Simulation summary

Calculations on an O atom (bonded to 2 In and 1 Ga at 1.85 to 2.16 Å) in amorphous In-Ga-Zn oxide (In:Ga:Zn = 2:2:1) (defect-free, quenched sample 7) with HSE06 on r2SCAN geometries (remark: such values missed their lab check; a learned potential made the glass) yield a C_Q(¹⁷O) of 4.47 MHz.

With r2SCAN on r2SCAN+rVV10 geometries, we obtain for a surface O atom (bonded to Si, and to Al of the adsorbate; 0.3 Å below the adsorbate-free surface's top heavy atom) beside the adsorbed product of the step O-H* + AlCl3 → O-AlCl2* + HCl on α-cristobalite SiO2(101) surface with 4.9 single silanol groups per nm² (θ = 0.61 nm⁻²) (remark: the product may have lower forms) a ground-state q_Bader(O) of -1.62 e and a Bader charge of O with the core hole (hole charge included) of -0.89 e.

With rev-vdW-DF2, we obtain for adsorbed CH3CO on Co/Si-terminated CoSi2(110) a net charge of the adsorbed species by Bader analysis of -1.13 e, an adsorption-induced work function shift Δφ for a surface area of 1.21 nm² per adsorbate of -0.39 eV and a highest harmonic wavenumber of the adsorbate of 3042 cm⁻¹.

Calculations on the reaction 3 Pt(MeCp)(CH3)3(g) + SiHCl3(g) → Pt3Si(s) + 3 cyclo[C(CH2)CHCHCHCH](g) + 2 C2H4(g) + 5 CH4(g) + 3 HCl(g) with rev-vdW-DF2 (remark: this method missed its lab check, putting depositions too far uphill) yield a ZPE-uncorrected reaction energy (electronic energies only) of -0.92 eV, a reaction free energy at 200 °C with each gas at 1 bar of -7.12 eV, a reaction free energy at 300 °C with each gas at 1 bar of -8.27 eV and a reaction free energy at 400 °C with each gas at 1 bar of -9.40 eV.

With one-shot HSE06 on r2SCAN+rVV10 orbitals and geometries, we obtain for an isolated HfO2(111) slab of 5 cation planes constructed from the rhombohedral R3 phase (indexed on a 5.1 × 5.1 × 5.1 Å cell, with 2 H2O taken up on each face per 44 Å² cell, faces named by its polarization as cut) (remark: the same calculation in r2SCAN+rVV10 missed its lab check; the film left that phase as it relaxed, and what it became depends on the search; rough, as the bare film leaves this phase) a ΔE per adsorbed H2O with respect to the clean film (negative when adsorption is favored) of -1.290 eV.

With PBE0-D3(BJ)//ωB97X-D3(BJ), we obtain for the silyl-transfer reaction SiHCl3 + SiH4 → SiH3SiHCl2 + HCl in the gas phase (remark: not checked against measurements) a Δ‡H at 298 K (singlet PES, referenced to separated reactants) of 223.7 kJ/mol.

Calculations on C at the Σ13 (31-40)[0001] symmetric tilt grain boundary in hcp Ru (solute replacing Ru at 0.8 Å from the GB plane, coverage of 1 atom per 0.83 nm²) with r²SCAN (remark: this method missed its lab check; the solute relaxes over 1 Å off that site) yield a solute binding energy relative to an interstitial site in bulk Ru, negative if bound of 0.38 eV.

Calculations on the point defect N_F in alpha-aluminium trifluoride with DD-RSH-CAM yield a ZPL of the conduction-band-to-defect transition (initial charge state +1) of 9.60 eV, a Franck-Condon shift dFC for capture of an electron by a center of charge +1 of 3.48 eV, a ⟨ħω⟩ (e⁻ capture, initial q = +1) of 58 meV, a lower bound on the electron–phonon coupling strength (Huang–Rhys S) for electron capture at defect charge +1 of 60.0, a classical barrier for nonradiative electron capture in the +1 charge state of 2.68 eV and a free-to-bound emission peak (radiative electron capture, initial q = +1) of 6.12 eV.